compound & case & functional & remark & ¹⁷O quadrupolar coupling constant C_Q [MHz] \\
\hline
reduced-density amorphous InGaZnO$_4$ (ρ = 5.24 g cm⁻³) & O atom (bonded to 1 In and 2 Ga at 1.86 to 2.17 Å), defect-free, quenched sample 8 & LAK on r2SCAN geometries & such values missed their lab check; a learned potential made the glass & 5.21 \\